Within optB88-vdW//rev-vdW-DF2, the reaction CFCOH* → CFCO* + H* on Cu(111) (remark: not checked against measurements) is found to have a reaction energy (each species adsorbed separately) of 0.43 eV.

Within harmonic transition-state theory on rev-vdW-DF2, the reaction SiHF* → SiH* + F* on Si-terminated C54-TiSi2(111) (remark: this method missed its lab check on barriers; the surface itself rearranges) is found to have a log10 of the forward rate constant in s⁻¹ (200 °C) of 4.2, a log10 of the forward rate constant in s⁻¹ (300 °C) of 5.6, a log10 of the forward rate constant in s⁻¹ (400 °C) of 6.6 and a log10 of the backward rate constant in s⁻¹ (300 °C, per site at unit coverages) of 8.2.

Within r2SCAN ΔSCF on r2SCAN+rVV10 geometries, a surface Co atom (bonded to 9 Co, and to Ga of the adsorbate; level with the adsorbate-free surface's top heavy atom; one of 3 alike) beside reacted GaEt3 (split into C4H10Ga (on Co) and C2H5 (on Co)) on clean Co(0001) (coverage 1.19 per nm²) (remark: its lab check passed, but had no case like this; its calibration, in a metal, may not carry over; other products may be lower; about the mean of a spin-split line) is found to have a core-level Co 2p3/2 binding energy (from the Fermi level, calibrated to one measured line) of 778.32 eV.

gaseous PdCp(NH2) (name: amido(cyclopentadienyl)palladium) was studied in B2GP-PLYP-D3(BJ)//ωB97X-D3(BJ) (remark: not checked against measurements; spin-contaminated), where its adiabatic ionization energy equals 7.23 eV.

Mn on Hf's site in monoclinic HfO2 (P21/c) (charge +1, spin 2, about C1 symmetry, nucleus: Hf with 7 O at 2.04 to 2.22 Å, 3.1 Å from the atom with the most spin) was studied in DD-PBE0 on HSE06 geometries (remark: hardly checked against measurements for such a metal; the ground state is unsure; the isotropic part lacks core polarization), where its isotropic ¹⁷⁷Hf hyperfine coupling a equals 6.30 MHz and its axial ¹⁷⁷Hf hyperfine coupling b (A∥ = a + 2b) equals 0.39 MHz.

the aqueous cleavage of the Sn-O bond of Sn(OH)3-OSn(OH)2CH3 (a cluster model of a tin-oxo resist) by F⁻ (3 further explicit waters, etchant at 1 mol/L, a path on which the metal first binds the new group) was studied in r2SCAN-D4/SMD//B3LYP-D4 (remark: this method missed its lab check; the metal has fewer neighbors than in many solids, so may react far more easily than its film; the metal may hold too few waters; ωB97M-V's barriers on metals are below measured ones; forms with a further bridge, which can be much lower, were left out), where its Gibbs energy barrier at 25 °C (largest rise from the reactants or any minimum reached first) equals 49.8 kJ/mol and its log10 of the Eyring rate per bond in s⁻¹ (25 °C, 1 mol/L of etchant) equals 4.1.

Sn replacing Si at the (110) twin boundary in NiSi with the MnP structure (one solute atom per 0.68 nm²) was studied in RPBE (remark: not checked against measurements; the fracture surfaces are metastable), where its Rice-Wang change in the work of separation per solute atom (negative if embrittling) (solute at its most stable site on either fracture surface) equals -1.57 eV.

A Zn atom (bonded to 5 O at 1.98 to 2.11 Å) in amorphous In-Ga-Zn-O (In:Ga:Zn = 3:1:1) (defect-free, quenched sample 2) was studied in r2SCAN with semicore states (remark: such values missed their lab check; a learned potential made the glass), where its quadrupole coupling C_Q of ⁶⁷Zn equals 17.6 MHz.

Within RPBE//rev-vdW-DF2, cyclo[C(CH<sub>2</sub>CH<sub>3</sub>)CH<sub>2</sub>CH<sub>2</sub>CH<sub>2</sub>CH]* → cyclo[C(CH<sub>2</sub>CH<sub>3</sub>)CH<sub>2</sub>CH<sub>2</sub>CHCH]* + H* on Ru/Si-terminated CsCl-type RuSi(110) is found to have an energy of the transition state relative to the gas-phase reactant of 1.67 eV.

Within rev-vdW-DF2//r2SCAN+rVV10, the reaction Zn* + F* + HI(g) → ZnI* + HF(g) at a top Zn atom (originally bonded to 4 F and 1 O) on fluorinated ZnO(10-10) in the wurtzite structure, 11.9×10¹⁴ F/cm² (1.34 nm² cell) (remark: not checked against measurements; the surface is metastable, as it has a lower form) is found to have a reaction energy of the ligand's uptake of -0.83 eV.

Within ωB97X-D3(BJ), gaseous Ti(GeH3)Cl3⁻ (doublet, anion of: trichloro(germyl)titanium) is found to have a Ti-Ge distance of 2.598 Å, a shortest Ti-Cl distance (center to ligand) of 2.263 Å, a longest Ti-Cl distance (center to ligand) of 2.281 Å, a smallest Cl-Ti-Cl angle of 108 degrees, a largest Cl-Ti-Cl angle of 120 degrees and a smallest Cl-Ti-Ge angle of 101 degrees.

Within RPBE//r2SCAN+rVV10, the etch step *AlF2 + HCl(g) → *AlF2-Cl + H (on 1 N) (HCl splitting its H-Cl bond) on AlN(0001), with three F for every four top Al atoms (1.00 nm² cell) (remark: not checked against measurements; the polar slab has an unscreened field) is found to have an adsorption energy before reaction (negative if bound) of -0.56 eV.

the reaction [RuF5]2(g) + 14 SiH2Cl2(g) → Ru2Si3(s) + 5 SiCl2F2(g) + 6 SiHCl3(g) + 11 H2(g) was studied in optB88-vdW//rev-vdW-DF2 (remark: this method missed its lab check, putting depositions too far uphill), where its electronic reaction energy equals -22.60 eV, its reaction free energy with each gas at 1 bar (200 °C) equals -26.06 eV, its reaction free energy with each gas at 1 bar (300 °C) equals -26.69 eV and its reaction free energy with each gas at 1 bar (400 °C) equals -27.33 eV.

Within HSE06-D3(BJ)//r2SCAN+rVV10, the reaction Ga(tfac)* + 2 F* → Ga vacancy + GaF2(tfac)(g) (tfac = trifluoroacetylacetonate) at a top Ga atom (originally bonded to 3 F and 2 O) on F-terminated β-Ga<sub>2</sub>O<sub>3</sub>(010) (11.6 F/nm²) (1.37 nm² cell) (remark: not checked against measurements; a state may be metastable; the surface is metastable, as it has a lower form) is found to have a desorption energy of the etch product of 4.23 eV.

Within r²SCAN, a boron interstitial defect in zinc-blende SiGe (an ordered alloy, charge +1, C3v symmetry, local vibrational mode: the 2nd highest of 3 found about its light atoms, mostly of atoms other than the defect's B, in a phonon gap) (remark: the structure may be metastable in r2SCAN; further local modes may be missing) is found to have a share of the mode's kinetic energy (on a nearby Si, the higher in share of 2 such) of 0.03 and a share of the mode's kinetic energy (on a nearby Si, the lower in share of 2 such) of 0.03.

A C atom (in C2H5O2; bonded to 3 H and C) of reacted acetic acid (turned into C2H5O2 (with H from the slab, on Si)) on Si(111), with one H on each top Si atom (coverage 0.87 per nm²) was studied in r2SCAN on r2SCAN+rVV10 geometries (remark: other products may be lower), where its Bader charge of C (ground state) equals 0.02 e, its Bader charge of C (with the core hole, counting its charge) equals -1.10 e and its adsorbate's gain of Bader electrons with the core hole (which overstates the charge transfer) equals 0.11.

Within harmonic transition-state theory on r2SCAN+rVV10//rev-vdW-DF2, the reaction Rh(cyclo[CH2CHCHCHCHCH])(EtCp)* → Rh(EtCp)* + cyclo[CH2CHCHCHCHCH]* on Rh(211) (remark: the same calculation in rev-vdW-DF2 missed its lab check on barriers; a bond is so stretched that an adsorbate may be little more than its pieces; the slab's lower magnetic state isn't used) is found to have a log10 of the forward rate constant in s⁻¹ (200 °C) of 9.3, a log10 of the forward rate constant in s⁻¹ (300 °C) of 9.9 and a log10 of the forward rate constant in s⁻¹ (400 °C) of 10.4.

Within HSE06 on r2SCAN geometries, a Zn atom (bonded to 5 O; 3.80 Å from the defect) at interstitial H (charge +1; as a hydroxyl; nearest metals Zn at 2.4 Å, Zn at 2.5 Å, In at 2.6 Å, Zn at 2.7 Å and Zn at 3.0 Å) in amorphous In-Ga-Zn-O (In:Ga:Zn = 1:3:2) (remark: such values missed their lab check; a learned potential made the glass) is found to have a quadrupole coupling C_Q of ⁶⁷Zn of 21.1 MHz.

the gas-phase dissociation NEt2 → CH3CHNCH2CH3 + H (parent molecule: diethylaminyl radical) was studied in PBE0-D3(BJ)//ωB97X-D3(BJ) (remark: not checked against measurements), where its bond dissociation energy at 0 K equals 1.35 eV.

Carbon replacing oxygen in alpha-alumina (charge -1, C2 symmetry, atom: the defect's C, with 4 Al as neighbours) was studied in r²SCAN, where its single-atom (Einstein) wavenumber (stiffest axis, with all other atoms held) equals 899 cm-1, its single-atom (Einstein) wavenumber (middle axis, with all other atoms held) equals 789 cm-1 and its single-atom (Einstein) wavenumber (softest axis, with all other atoms held) equals 561 cm-1.

the metathesis reaction TaI5 + AlCl3 → TaClI4 + AlCl2I in the gas phase was studied in collision-limit rate theory on ωB97M-V//ωB97X-D3(BJ) (remark: not checked against measurements; no saddle was found, and the real rate may be far lower), where its log10 of an upper bound on the rate constant in cm³ molecule⁻¹ s⁻¹ (100 °C, high-pressure limit) equals -9.7, its log10 of an upper bound on the rate constant in cm³ molecule⁻¹ s⁻¹ (200 °C, high-pressure limit) equals -9.6, its log10 of an upper bound on the rate constant in cm³ molecule⁻¹ s⁻¹ (300 °C, high-pressure limit) equals -9.6 and its log10 of an upper bound on the rate constant in cm³ molecule⁻¹ s⁻¹ (400 °C, high-pressure limit) equals -9.6.

Within PBEsol, neodymium-doped wurtzite GaN (33.3% of cation sites) (stress-free, one quasi-random Ga32Nd16N48 cell) (remark: not checked against measurements) is found to have a lattice constant a of 3.425 Å and a lattice constant c of 5.429 Å.

Within ωB97M-V/SMD//B3LYP-D4, the intermediate in the aqueous cleavage of the Si-H bond of SiH(SiH3)2-H (a cluster model of silicon) by F⁻ with NH4⁺ (3 further explicit waters, etchant at 1 mol/L, its parts already together, associative path; at this point: adduct) is found to have a Si-H Wiberg bond order (bond to the leaving group) of 0.78, an intrinsic atomic orbital charge on the central Si of 0.39 e, an intrinsic atomic orbital charge on the leaving H of -0.27 e and a Si-F Wiberg bond order (new bond) of 0.24.

Within r2SCAN+rVV10, a Cl atom (bonded to Zr; one of 4 alike) of intact adsorbed ZrCl4 on amorphous SiO<sub>2</sub> surface at a coverage of 4.1 OH per nm² (coverage 0.69 per nm²) (remark: one small patch, and a learned potential made the glass; the surface is metastable, as it has a lower form) is found to have a bond length Cl-Zr of 2.44 Å and a height above the adsorbate-free surface's top heavy atom of 0.6 Å.